First-principles data

[DFT (r2SCAN)] cubic YH (yttrium monohydride) (space group Fm-3m): E_f = -0.6 eV per atom
[r2SCAN+rVV10] hexagonal RbNbI3 (space group P6_3/mmc): E_f = -1.0 eV per atom